DFT results

## H-covered Si(001)-2×1, strained by −1.5% in its plane, reaction Si2H6(g) + H* → SiH3* + SiH4(g) (exchange with a surface group; the molecule's Si atom gives one of its own H atoms to the leaving group, and takes the surface's) at a surface Si atom, 2.29 nm² cell
ωB97M-V//r2SCAN+rVV10 with a CCSD(T) cluster correction results
remark: not checked against measurements
E_ads before reaction (negative = bound): -0.47 eV
ΔE_rxn from the separated reactants to the separated products: -0.34 eV
reaction energy to the adsorbed product state, referenced to the separated reactants, before desorption: -0.53 eV
desorption energy E_des (gaseous product): 0.19 eV

## a-SiO₂ surface, OH coverage 4.1 nm⁻², reaction O-H* + Si(nPr)(OMe)3 → O-Si(nPr)(OMe)2* + MeOH (first ligand exchange), 1.45 nm² surface cell
RPBE//r2SCAN+rVV10 results
remark: not checked against measurements; one patch of a glass that a learned potential made
E_ads before reaction (negative = bound): 0.05 eV
ΔE_rxn from the separated reactants to the separated products: -0.28 eV
reaction energy to the adsorbed product state, referenced to the separated reactants, before desorption: -0.21 eV
desorption energy E_des (gaseous product): -0.07 eV

## Si₀.₅Ge₀.₅(100) 2×1 with a single H bonded to each dimer atom, etch step (*Si)2(*SiH)GeH + HCl(g) → (*Si)2GeHCl + *SiH2 (HCl breaking the Ge-Si dimer bond), initial bond lengths at one Ge site: Ge–H 1.54 Å, Ge–Si 2.40, 2.41, 2.44 Å, cell area 1.22 nm²
r2SCAN+rVV10 results
remark: not checked against measurements; one random arrangement of the alloy
E_ads before reaction (negative = bound): -0.16 eV
energy change from the separated reactants to the product: -0.63 eV

## β-phase Si₃N₄ (0001) surface functionalized with NH₂ at 6.0 groups/nm² and NH at 6.0 groups/nm², etch step (*N)2(*NH)SiF + H2O(g) → (*N)2SiF(OH)···*NH2 (H2O adding across the Si-N back bond (to *NH); biaxially strained by +2%), 1.56 nm² surface cell
RPBE//r2SCAN+rVV10 results
remark: not checked against measurements
adsorption energy E_ads before reaction (negative = exothermic): -0.15 eV
E_rxn (product minus isolated reactants): 1.17 eV

## fluorinated (010)-oriented beta-phase Ga₂O₃, fluorine areal density 11.6×10¹⁴ cm⁻², ligand transfer F* + Zn(C2H5)2 → C2H5* + ZnF(C2H5), which hands C2H5 to a top Ga atom (originally bonded to 3 F and 2 O), 1.37 nm² surface cell
RPBE//r2SCAN+rVV10 results
remark: not checked against measurements; its electronic state is in doubt; the surface is metastable, as it has a lower form
E_ads before reaction (negative = bound): 0.59 eV